[r2SCAN meta-GGA] Cu at the coincidence-site interface joining Rh(111) to TiN(001), interfacial solute density of one atom per 1.00 nm², 16:11 surface cells in coincidence at 4.3°, TiN side strained by 2.4% and -0.8% (remark: not checked against measurements; an idealized interface, with no sites tried inside the TiN; the host has moments that may be an artifact; may not be fully relaxed): surface segregation energy E_seg^surf relative to substitution in bulk Rh, solute on the Rh fracture surface (negative if bound) = -0.37 eV
[RPBE//r2SCAN+rVV10] (0001) face of AlN with 0.75 F per topmost Al atom, etch step *AlF + HCl(g) → *AlF-Cl + H (on 1 N), where Cl is shared with Al (HCl splitting its H-Cl bond), at a site with one Al that starts bonded to F at 1.67, N at 1.91, N at 1.93 and N at 1.93 Å, 1.00 nm² cell (remark: not checked against measurements; the polar slab has an unscreened field): reactant adsorption energy (negative if bound) = -0.41 eV
[G0W0@ωB97X-D3(BJ)//ωB97X-D3(BJ)] gaseous Co(CO)2(NO)(SMe2), name: dicarbonyl(dimethyl sulfide)(nitrosyl)cobalt (remark: not checked against measurements; spin-contaminated): ionization energy of occupied level 13, counted from the highest, degenerate levels grouped = 13.6 eV, ionization energy of occupied level 14, counted from the highest, degenerate levels grouped = 14.1 eV, ionization energy of occupied level 15, counted from the highest, degenerate levels grouped = 14.4 eV, ionization energy of occupied level 16, counted from the highest, degenerate levels grouped = 14.6 eV, ionization energy of occupied level 17, counted from the highest, degenerate levels grouped = 14.8 eV, ionization energy of occupied level 18, counted from the highest, degenerate levels grouped = 14.9 eV
[r2SCAN meta-GGA] α-alumina, Mn diffusing interstitially, path: the lowest for long-range travel within one plane, charge +1 (remark: a change of spin could lower the barrier; not checked against measurements): diffusion energy barrier = 2.73 eV
[r2SCAN meta-GGA] CuAu-I ordered InGaAs2 [P-4m2], Ag on Ga's site, net spin 0 μB at charge 0 and 1 μB at charge -1 (remark: the spin is unsure; such energies were too low in their lab check): classical (Franck-Condon) emission energy for radiative electron capture at charge 0 = 0.17 eV, Franck-Condon photoionization energy for electron release from charge -1 = 0.25 eV, vertical transition energy for radiative hole capture, initial charge state -1 = 0.05 eV, vertical valence-band-to-defect transition energy, initial charge 0 = 0.13 eV
[harmonic transition-state theory on RPBE//rev-vdW-DF2] Rh(acac)3* → Rh(acac)2* + acac* step on rhodium (111) bearing 1.3 adsorbed acetylacetonate per nm², 1.57 nm² cell, acac: acetylacetonate (remark: DFT didn't follow the whole path; may be too fast, as any rise to the separated fragments isn't counted; further bonds break past the saddle; the reactant is unbound in this method, so this means little): log10 of the forward rate constant in s⁻¹ at 200 °C = -1.0, log10 of the forward rate constant in s⁻¹ at 300 °C = 1.7, log10 of the forward rate constant in s⁻¹ at 400 °C = 3.6
[LAK on r2SCAN geometries] amorphous Ga-Zn oxide (Ga:Zn = 2:1), Ga atom (bonded to 4 O at 1.82 to 1.86 Å) (the higher in coupling of 2 such), defect-free, quenched sample 3 (remark: such values missed their lab check; a learned potential made the glass): ⁷¹Ga quadrupolar coupling constant C_Q = 10.8 MHz
[optB86b-vdW on r2SCAN geometries] HfB2 [P6/mmm], Bi migration by the vacancy mechanism, on Hf's site, paired with a vacancy of Hf, rich limits set by the pure elements or spontaneous vacancies, ignoring other compounds (remark: the same calculation in r2SCAN missed its lab check; may not be converged with the cell's size; an upper bound; diffusion in real samples may be far faster): activation energy for diffusion including vacancy formation in the hafnium-rich limit = 10.10 eV, activation energy for diffusion including vacancy formation in the boron-rich limit = 6.97 eV
[harmonic transition-state theory on rev-vdW-DF2] *CH₃C(CH₂)OH → *CH₃C(CH)OH + *H over Ir(100) (remark: this method missed its lab check on barriers): log10 of the forward rate constant in s⁻¹ at 200 °C = 10.6, log10 of the forward rate constant in s⁻¹ at 300 °C = 11.0, log10 of the forward rate constant in s⁻¹ at 400 °C = 11.3, log10 of the site-normalized backward rate constant in s⁻¹ at unit coverages, 300 °C = 7.3, log10 of the reactive sticking probability at 300 °C = 0.0
[r2SCAN+rVV10] Zr(NEtMe)4 adsorbed on bare hexagonal La2O3(0001), coverage 0.83 per nm², intact: adsorbate net charge from Bader analysis = -0.09 e, vacuum energy level shift on adsorption = -0.18 eV
[PBEsol on HSE06 geometries] bixbyite In2O3 [Ia-3], Os on In's site, charge +1, spin 1, on the In site with 6 O at a mean 2.18 Å, about Ci symmetry, nucleus: O with 1 Os at 2.05 Å and 3 In at 2.19 to 2.26 Å, 2.05 Å from the atom with the most spin, mean of 2 alike: ¹⁷O isotropic hyperfine coupling constant = 2.75 MHz, anisotropic part b of the ¹⁷O hyperfine interaction (A∥ = a_iso + 2b) = -2.60 MHz, quadrupolar coupling constant χ of oxygen-17 = -3.03 MHz, spin density integrated over the atom's Voronoi cell = 0.052 electrons
[r2SCAN ΔSCF on r2SCAN+rVV10 geometries] bare Pd(111), C atom (in C2H6Al; bonded to 3 H and Al) of the adsorbed product of the step AlMe3 → AlMe2* + Me*, coverage 0.95 per nm² (remark: not checked against measurements; the product may have lower forms): ΔBE(C 1s) vs. C bonded to 3 H and Al in AlMe3(g) (adsorbate-free surface work function added) = -0.90 eV, initial-state part of the C 1s shift (relative to C bonded to 3 H and Al in gaseous AlMe3, after adding the adsorbate-free surface's work function) = 1.12 eV, final-state (screening) part of the C 1s shift (relative to C bonded to 3 H and Al in gaseous AlMe3, after adding the adsorbate-free surface's work function) = -2.02 eV
[RPBE on r2SCAN geometries] ZrC (zirconium carbide) [Fm3̄m], solute Os atoms, chemical potentials bounded by the elemental phases or spontaneous vacancy formation, competing compounds not considered (remark: the same calculation in r2SCAN missed its lab check): equilibrium activation energy Q for diffusion via C vacancies in the Zr-rich limit, measured from its lowest-energy site = 4.25 eV, activation energy for C-vacancy-mediated diffusion at equilibrium under C-rich conditions, referenced to the most stable site = 6.88 eV
[HSE06 hybrid DFT] monoclinic zirconia [P2₁/c], Tc substitutional on Zr, charge -1, spin 1, about C1 symmetry, nucleus: O with 2 Zr at 2.00 to 2.13 Å and 1 Tc at 2.02 Å, 2.02 Å from the atom with the most spin: ¹⁷O isotropic hyperfine coupling constant = 0.20 MHz, anisotropic part b of the ¹⁷O hyperfine interaction (A∥ = a_iso + 2b) = -2.83 MHz, quadrupolar coupling constant χ of oxygen-17 = -2.41 MHz, EFG asymmetry (Vxx − Vyy)/Vzz = 0.64, spin density integrated over the atom's Voronoi cell = 0.036 electrons, site-projected net spin of p character (PAW sphere) = 0.011 electrons
[r2SCAN meta-GGA] Al₂O₃/Al₀.₂₅Ga₀.₇₅N(0001) interface with a nearby nitrogen vacancy, 4.0 Å into the Al0.25Ga0.75N from interface 1, the Ga face, (0001), of Al0.25Ga0.75N against Al2O3, total charge +1, reaction: the N vacancy + H2 → 2 H on its cations (remark: one path at one site in one model; the H2 is bound to the site; the start was held apart, and is no minimum; a doubtful saddle; no saddle lies above both ends; only H's modes are counted; not checked against measurements): zero-point vibrational energy (ZPVE) correction to the forward barrier height, with H = 0.000 eV, change in forward barrier height due to zero-point energy, deuterated = 0.000 eV, zero-point vibrational energy correction to the reverse activation barrier, ordinary hydrogen (¹H) = 0.035 eV, ZPE correction to the reverse activation energy (D) = 0.025 eV, reaction ZPE change, products minus reactants, with ¹H = -0.035 eV, zero-point energy correction to the reaction energy, with deuterium = -0.025 eV
[PBE0-D3(BJ)/SMD//B3LYP-D4] Si–O bond cleavage in Si(OSiH₃)(OH)F-OSiH₃ (a cluster model of SiO₂) by aqueous F⁻ in the presence of NH₄⁺, 3 extra explicit H2O, [preassociated etchant] = 1 M, associative alternative to the lowest-energy path found (remark: this method missed its lab check): free energy of activation ΔG_act (25 °C, max. rise from reactants or any prior minimum) = 67.0 kJ/mol
[r2SCAN+rVV10] bare Mo(110), C atom (bonded to O and Co, and to 3 Mo of the surface; one of 4 alike) of intact adsorbed dicobalt hexacarbonyl tert-butylacetylene, coverage 0.65 per nm² (remark: partly dissociated, with a bond stretched by over 18%): interatomic distance between bonded C and O atoms = 1.29 angstrom, interatomic distance between bonded C and Co atoms = 1.94 angstrom, minimum C–Mo bond distance to the substrate = 2.09 angstrom, maximum C–Mo bond distance to the substrate = 2.34 angstrom, vertical distance above the highest heavy atom of the adsorbate-free surface = 1.6 angstrom
[HISS] Zn-on-Al substitutional defect near the amorphous Al₂O₃/amorphous In₃GaZn₂O₈ heterointerface, 1.3 Å into the amorphous Al2O3 from interface 1, at a site bonded to 4 O, Fermi level at the VBM of amorphous In3GaZn2O8, against hcp Zn and fcc Al (remark: one site in one model; a hybrid's energy for a metal is a doubtful reference; not checked against measurements): E_f (q = 0) = 6.47 eV, E_f (q = -1) = 7.76 eV
[HSE06 on r2SCAN geometries] a-InGaZnO₄, H atom (neighbours Zn at 1.66 Å (which has 3 O), Zn at 1.81 Å (3 O); nearest O at 2.27 and 2.46 Å) at an O vacancy with one H 2.5 Å away (charge 0; as H on metal; the missing O was bonded to 2 In and 2 Zn; the metals nearest to the vacant site are In at 2.3 Å, Zn at 2.4 Å, Zn at 2.4 Å, In at 2.8 Å and Zn at 2.9 Å) (remark: not checked against measurements; a learned potential made the glass; it may ionize in a larger cell; this form is never the stable one in HSE06): ¹H isotropic hyperfine coupling constant = 14.7 MHz, weakest principal hyperfine coupling to the hydrogen-1 nucleus = 14.1 MHz, middle eigenvalue of the ¹H hyperfine matrix (ordered by magnitude) = 14.2 MHz, largest-magnitude principal value of the ¹H hyperfine tensor = 15.7 MHz
[rev-vdW-DF2] bare Ru(0001) surface, ordered monolayer of the amine C18H39N (R-NH2 → RNH2*, R = octadecyl), packing density 5.29 molecules/nm², 1 per supercell: gauche defect count of the molecular tails = 0 per cell, ⟨N_bonds⟩ (molecule–surface) = 1 per molecule, adsorbate nitrogen to surface ruthenium bond length = 2.23 angstrom
[ωB97X-D3(BJ)] prereaction complex for gas-phase formation of Al(CH₃O)₃ and CH₄ from Al(CH₃O)₂(CH₃) and CH₃OH by protonolysis, multiplicity: singlet: distance between the H and C atoms that become bonded in the reaction = 3.69 angstrom, MBO(H–C) for the bond formed during the reaction = 0.00
[r2SCAN with semicore states] non-crystalline In-Zn oxide of metal composition In:Zn = 1:1, O atom (bonded to 3 In and 1 Zn at 2.15 to 2.20 Å), undefected host, quenched structure no. 6 (remark: such values missed their lab check; a learned potential made the glass; the sign means little, as η is near 1): ¹⁷O quadrupolar coupling constant C_Q = -3.55 MHz
[HISS] arsenic dangling bond (backed by two gallium atoms and one indium atom) with added hydrogen near the interface of In₀.₅Ga₀.₅As(110) with Al₂O₃, interface 1 (upper (110) face of In₀.₅Ga₀.₅As under Al₂O₃), 0.6 Å into In₀.₅Ga₀.₅As (remark: one site in one model; shallow levels aren't counted; a lower structure may be missing; includes a wider rearrangement of the stack): thermodynamically stable charge state for EF at the In₀.₅Ga₀.₅As valence band maximum = 2 e, stable charge q at the In₀.₅Ga₀.₅As conduction-band edge Fermi level position = 0.00 e
[transition-state theory on r2SCAN+rVV10 with PBEsol's prefactor] isolated Ag(ads) at step B (triangular microfacet) of Zr(0001) (remark: this method missed its lab check on barriers; the slab's magnetism may be an artefact): hopping rate per path along the step edge, at its foot, at 25 °C = 5.1e+06 s⁻¹, hopping rate per path along the step edge, at its foot, at 100 °C = 6.1e+07 s⁻¹, hopping rate per path along the step edge, at its foot, at 250 °C = 1e+09 s⁻¹, hopping rate per path along the step edge, at its foot, at 400 °C = 5e+09 s⁻¹
[HSE06 hybrid DFT] HfZrO₄ (HZO) [Pc], La–Sc complex (La_Zr–Sc_Hf), chemically ordered alloy, most stable configuration at every charge state (remark: the pair may not be bound; not checked against measurements): lowest of the three principal elastic dipole components, charge -2, Fermi level pinned to the VBM (positive = lattice dilation) = 13.1 eV, elastic dipole tensor, middle principal component, q = -2, EF at VBM, positive if the defect expands the lattice = 20.3 eV, maximum principal elastic dipole, charge -2, EF − E_VBM = 0 (positive for expansion) = 27.0 eV
[r2SCAN ΔSCF on r2SCAN+rVV10 geometries] wurtzite ZnO(101̄0) fluorinated to 11.9 F/nm², F atom (bonded to 2 Zn of the surface) of reacted XeF2 (split into FXe (on O) and F (on Zn)), surface coverage 0.75 nm⁻² (remark: not checked against measurements; the surface is metastable, as it has a lower form; other products may be lower): F 1s core-electron binding energy shift (ΔCEBE) relative to F bound to Xe in an isolated XeF₂ molecule = -0.59 eV, F 1s CLS in the initial-state approximation, relative to F bonded to Xe in isolated XeF₂ molecules = 0.83 eV, screening contribution to the F 1s binding energy shift with respect to F bound to Xe in gaseous XeF₂ = -1.42 eV
[r2SCAN meta-GGA] 4H-SiC [P63mc], As on Si's site next to interstitial C, in its lowest form at each charge (remark: not checked against measurements): lowest eigenvalue of the elastic dipole tensor in charge state 0 (positive for lattice expansion) = 9.0 eV, median of the three elastic dipole tensor eigenvalues for the defect with charge 0 (positive when the crystal tends to expand) = 12.1 eV, largest eigenvalue of the defect force-dipole tensor at charge 0 (positive when the defect expands the lattice) = 38.9 eV
[RPBE-D3//r2SCAN+rVV10] HBr on NH₂/H-terminated GaN(101̄0), one NH₂ per top Ga and one H per top N, coverage 1.01 per nm², reacted: split into Br (unbound) and H (on N), 1 Br-H bond opened (remark: not checked against measurements; other products may be lower): reactive adsorption energy relative to the gas-phase molecule (negative = exothermic) = -1.71 eV
[r2SCAN meta-GGA] crystalline GaAlAs₂ (P-4m2) with 3.4×10²⁰ cm⁻³ of Se impurities at 1.56% As-site occupancy, ordered alloy supercell, periodic charge-neutral doping, pristine r2SCAN lattice constants, SOC not included (remark: not checked against measurements): Γ-valley offset from the conduction band edge in the undoped material = 0.074 eV, conduction valley shift (EΓ − Ec)_doped − (EΓ − Ec)_undoped = -0.011 eV, EC at 0.94 of ΓM minus E_CBM (undoped host) = 0.304 eV, Δ(E_valley − E_CBM) on doping for the conduction valley at fraction 0.94 from Γ toward M = 0.015 eV
[PBE0-D3(BJ)//ωB97X-D3(BJ)] the gas-phase ion-pair formation e⁻ + Mo(CO)5(py) → Mo(CO)4(py)⁻ + CO⁺ + e⁻, py: pyridine (remark: not checked against measurements): thermochemical threshold Eth(0 K) = 14.35 eV
[r2SCAN ΔSCF on r2SCAN+rVV10 geometries] clean (100) surface of TiN, Cl atom (bonded to Ti of the surface) of reacted SiH3Cl (split into SiH3 (on N and Ti) and Cl (on Ti)), surface coverage 0.86 nm⁻² (remark: not checked against measurements; other products may be lower): Cl 2p3/2 binding energy shift relative to Cl bonded to Si in gas-phase SiH₃Cl (work function of the adsorbate-free surface added) = -4.80 eV, Cl 2p3/2 BE shift, initial-state part (adsorbate-free surface WF added, reference: Cl bonded to Si in gas-phase SiH₃Cl) = -2.10 eV, electronic relaxation part of the work-function-corrected chlorine 2p3/2 XPS shift vs. Cl attached to Si in SiH₃Cl vapour (Φ of the adsorbate-free surface added) = -2.70 eV
[harmonic transition-state theory on r2SCAN+rVV10//rev-vdW-DF2] surface reaction CHCHCCCH_ads → C₂H₂_ads + CHCC_ads at the Co/Si-terminated (110) surface of CoSi₂ (remark: the same calculation in rev-vdW-DF2 missed its lab check on barriers): log10 of the site-normalized backward rate constant in s⁻¹ at unit coverages, 300 °C = -0.7